DFT results

| formula | space group | system | functional | remark | result |
|---|---|---|---|---|---|
| HfZrO4 | Pc, monoclinic | platinum atom occupying a hafnium lattice site, overall spin moment 0 μB when the defect charge is 0, 1 μB when it is -1 | HISS | such values missed their lab check | vertical emission energy if radiative (electron capture at charge 0) 1.06 eV; vertical photoionization energy (electron release from charge -1) 4.85 eV |
| Co(CO)3(NO)/Si2H6 thermal ALD of CoSi (Co(CO)3(NO) dosed first) on Co/Si-terminated CoSi(100) | - | doses: 10 Pa for 2 s then 100 Pa for 10 s, with 5 s purges | a mean-field microkinetic model on RPBE//rev-vdW-DF2 (worse than guessing on published processes) | this model missed its lab check; growth from the precursor alone may be false; the model has no sink for the precursor's carbon, so any that stays limits growth; saturation is unsure, as dense layers rebuild the surface; no growth of CoSi, with solid Si3N4 favoured; that may be false, as this functional puts deposition too far uphill; not yet steady | net Co growth per cycle (100 °C) 0.034 atoms/nm²; net Si growth per cycle (100 °C) 0.068 atoms/nm² |
| In-Ga-Zn oxide (amorphous, 4:2:3 metal atomic ratio) | - | O atom (bonded to 2 In and 2 Zn at 1.95 to 2.51 Å), quenched sample no. 1, free of defects | HSE06 on r²SCAN geometries | such values missed their lab check; a learned potential made the glass | quadrupole coupling C_Q of ¹⁷O -3.39 MHz |
| Mg-Si co-doped wurtzite AlN with 8.33% Mg and 8.33% Si on the cation sites | - | (0001) film, ε_xx = ε_yy = -1%, single SQS cell (Al40Mg4Si4N48) | DFT (r2SCAN) | not checked against measurements | static permittivity perpendicular to c (at fixed strain) 7.79; static permittivity along c (at fixed strain) 9.17 |
| Si2H6 on am-HfO2 with a surface OH concentration of 6.7×10¹⁴ cm⁻² | - | molecular adsorption, coverage 0.84 nm⁻² | r²SCAN+rVV10 | not checked against measurements; one small patch, and a learned potential made the glass | adsorption energy (negative if bound) -0.60 eV |
| first transition state along the H3PO4-mediated Si–N hydrolysis pathway of an aqueous Si(NH2)(OH)2-NH2 cluster representing Si3N4 | - | 3 further explicit waters, etchant at 1 mol/L, associative path; at this point: Si-O forms | B3LYP-D4/C-PCM | - | Si-N distance (bond to the leaving group) 1.885 Å; magnitude of the imaginary frequency 125 cm-1; Si-O distance (forming bond) 2.380 Å; angle between the forming bond and the bond to the leaving group 176 degrees |
| m-phase HfO2 (P21/c) containing gallium at 9.38% and phosphorus at 9.38% of all cations | - | fully relaxed, single Hf26Ga3P3O64 SQS | DFT (LDA) | not checked against measurements | shortest edge of the pseudocubic cell 5.035 Å; middle edge of the pseudocubic cell 5.117 Å; longest edge of the pseudocubic cell 5.278 Å |
| clean Si(001)-(2×1) surface | - | reaction Ge2H6(g) → Ge2H5* + H* (dissociative adsorption; Ge2H5 goes to the Ge atom and H to the Si atom) at the two atoms of one dimer (bare Si and bare Ge), surface supercell of 2.36 nm² | r²SCAN+rVV10 | - | length of the new Ge-Ge bond in the product 2.42 Å; length of the new H-Si bond in the product 1.49 Å |
| (101) surface of α-cristobalite SiO2 with a single-silanol density of 4.9 nm⁻² | - | C atom (in C5H14InO; bonded to 3 H and In; one of 2 alike) of reacted InMe2(OiPr) (turned into C5H14InO (with H from the slab, on O)), areal coverage of 0.61 per square nanometer | r²SCAN ΔSCF on r²SCAN+rVV10 geometries | not checked against measurements; other products may be lower | core-level C 1s binding-energy shift (relative to C bonded to 3 H and In in gaseous InMe2(OiPr)) -0.32 eV; initial-state part of the C 1s shift (relative to C bonded to 3 H and In in gaseous InMe2(OiPr)) 0.29 eV; final-state (screening) part of the C 1s shift (relative to C bonded to 3 H and In in gaseous InMe2(OiPr)) -0.61 eV |
| an isolated pair of neutral Ba and Ta atoms | - | lowest electronic state found, head-on collision, by centre-of-mass energy | scalar-relativistic CCSD(T) | not checked against measurements; lacks spin-orbit coupling, which matters here; less sure, as one determinant describes the pair poorly | distance of closest approach (at 1 eV) 2.229 Å; distance of closest approach (at 3 eV) 2.057 Å; distance of closest approach (at 10 eV) 1.826 Å |
| bare Ru(0001) | - | reaction Ru(tmm)(CO)3 → Ru(tmm)(CO)2* + CO* (Ru(tmm)(CO)3 = tricarbonyl(trimethylenemethane)ruthenium) at a full inhibitor layer of 1,2,4-triazole (bound by triazole → C2H3N3*; 3.8 per nm²), 1.57 nm² cell, gas at 10 Pa | transition-state theory on rev-vdW-DF2//r²SCAN+rVV10 | not checked against measurements; an unconfirmed saddle; the inhibitors move aside, over an unknown barrier; the product can fall back, so it assumes a further step that takes 1 s; with estimated vibrations | log10 of the net rate per site in s⁻¹, ignoring competing reactions (150 °C) -6.6; log10 of the net rate per site in s⁻¹, ignoring competing reactions (250 °C) -5.8; log10 of the net rate per site in s⁻¹, ignoring competing reactions (350 °C) -6.8 |
| gas-phase reaction Rh(allyl)3 + NH3 → Rh(allyl)2(NH2) + propene | - | - | ωB97M-V//PBE0-D3(BJ) | not checked against measurements; the barrier from the reactants' complex may be much higher | activation enthalpy at 298 K (one step, from separated reactants) 144.5 kJ/mol; Gibbs energy of activation at 298 K and 1 bar (one step, from separated reactants) 187 kJ/mol; Gibbs energy of activation at 500 K and 1 bar (one step, from separated reactants) 217 kJ/mol; Gibbs energy of activation at 700 K and 1 bar (one step, from separated reactants) 247 kJ/mol |
| In-Ga-Zn oxide (amorphous, 3:1:2 metal atomic ratio) | - | O atom (bonded to 3 In at 2.05 to 2.18 Å), quenched sample no. 3, free of defects | HSE06 on r²SCAN geometries | such values missed their lab check; a learned potential made the glass | quadrupole coupling C_Q of ¹⁷O -1.92 MHz |
| tetragonal rutile SnO2 | - | complex formed by hydrogen at an interstitial site and a tin vacancy, global-minimum configuration found for each charge state | hybrid DFT (HSE06) | the supercell may bias an open shell's anisotropy; not checked against measurements | slope of the formation energy with tensile biaxial strain in the (001) plane (charge -2, Fermi level at the valence band top) -181 meV/%; slope of the formation energy with tensile strain under uniaxial stress along [100] (charge -2, Fermi level at the valence band top, minimum over orientations) -47 meV/%; slope of the formation energy with tensile strain under uniaxial stress along [100] (charge -2, Fermi level at the valence band top, maximum over orientations) -28 meV/% |
| gas-phase reaction Ge(iPr)Cl3 → GeCl3 + iPr | - | - | a collision-limit estimate on ωB97M(2)//PBE0-D3(BJ) | not checked against measurements | log10 of an upper bound on the high-pressure rate constant in s⁻¹ (200 °C) -15.4; log10 of an upper bound on the high-pressure rate constant in s⁻¹ (300 °C) -9.2; log10 of an upper bound on the high-pressure rate constant in s⁻¹ (400 °C) -4.9 |
| Si–O bond cleavage in Si(OH)2F-OSiH3 (a cluster model of SiO2) by aqueous F⁻ in the presence of NH4⁺ | - | explicit solvation by 3 extra waters, 1 molar etchant in preassociated form, associative channel | ωB97M-V/SMD//B3LYP-D4 | this method missed its lab check | Gibbs energy of the reactant complex relative to the separated reactants (25 °C) 8.1 kJ/mol; Gibbs energy of the first transition state relative to the separated reactants (Si-F forms, 25 °C) 24.7 kJ/mol; Gibbs energy of the intermediate relative to the separated reactants (adduct, 25 °C) 1.1 kJ/mol; Gibbs energy of the second transition state relative to the separated reactants (Si-O breaks, 25 °C) 62.7 kJ/mol; Gibbs energy of the product complex relative to the separated reactants (25 °C) 21.0 kJ/mol |
| monoclinic ZrO2 | P21/c, monoclinic | native oxygen interstitial, global-minimum configuration found for each charge state | hybrid DFT (HSE06) | not checked against measurements | transition level above valence band (0/-2) 2.52 eV; pressure coefficient of the transition level's height above the valence band (0/-2) -6 meV/GPa; pressure coefficient of the transition level's depth below the conduction band (0/-2) 3 meV/GPa |
| atomic Cl adsorbed on Al/Ir-terminated IrAl(110) | - | - | RPBE//rev-vdW-DF2 | the same calculation in rev-vdW-DF2 missed its lab check | adsorption energy (negative if bound) -2.78 eV; formation energy (against HCl(g) and H2(g)) -0.58 eV |
| rutile phase of TiO2 | - | (110) film strained 50% of the way to the lattice of IrO2, space group Cmm2, the ideal rutile cell's axes a ≤ b | DFT (LDA) | the same calculation in r2SCAN+rVV10 missed its lab check; the cell is polar, so this may be a frozen ferroelectric's response; r2SCAN+rVV10 missed a lab check of how strain shifts anatase's soft mode; undoped rutile TiO2 comes out much too soft | soft-mode frequency along a 139 cm-1; soft-mode frequency along b 139 cm-1; soft-mode frequency along c 147 cm-1; soft-mode share of the ionic permittivity along a 0.51; soft-mode share of the ionic permittivity along b 0.51; soft-mode share of the ionic permittivity along c 0.98 |
| the reaction MoO2(CH3)Br* + H* → MoO2Br* + CH4* on Mo(110) | - | - | r²SCAN+rVV10//rev-vdW-DF2 | the same calculation in rev-vdW-DF2 missed its lab check; only an estimate, as no saddle converged | activation barrier from the separately adsorbed reactants 1.83 eV |
| the reaction NH2* + O* → NH* + OH* on N/Ti-terminated TiN(100) | - | - | harmonic transition-state theory on rev-vdW-DF2 | this method missed its lab check on barriers | log10 of the forward rate constant in s⁻¹ (200 °C, per site at unit coverages) 6.8; log10 of the forward rate constant in s⁻¹ (300 °C, per site at unit coverages) 7.7; log10 of the forward rate constant in s⁻¹ (400 °C, per site at unit coverages) 8.3; log10 of the backward rate constant in s⁻¹ (300 °C, per site at unit coverages) 12.7 |
| the reaction CH3CHCH2N(CH3)CH3* → CH3CCH2N(CH3)CH3* + H* on Ni/Si-terminated NiSi(111) | - | - | harmonic transition-state theory on r²SCAN+rVV10//rev-vdW-DF2 | the same calculation in rev-vdW-DF2 missed its lab check on barriers | log10 of the forward rate constant in s⁻¹ (200 °C) 1.6; log10 of the forward rate constant in s⁻¹ (300 °C) 3.6; log10 of the forward rate constant in s⁻¹ (400 °C) 5.0; log10 of the backward rate constant in s⁻¹ (300 °C, per site at unit coverages) 0.7 |
| loss of O⁻ from IrO(OH) on gas-phase electron attachment to leave neutral Ir(OH) | - | - | B2GP-PLYP-D3(BJ)//ωB97X-D3(BJ) | not checked against measurements; includes a large, rough spin-orbit shift | thermochemical threshold energy at 0 K 4.78 eV |
| H-passivated Si(100)-2×1 (one H on every dimer atom) after H-to-Cl exchange at an areal density of 5.1 nm⁻² | - | recoil ejection of Cl from the surface, outermost Cl atom with 1 Cl-Si bond to the surface, recoil along the outward surface normal, 1.18 nm² cell, 0 K | r²SCAN+rVV10 on r²SCAN geometries | the same calculation in r2SCAN missed its lab check on differences between elements' cohesive energies | frozen-atom removal energy (to take neutral Cl far away with every atom frozen) 4.21 eV |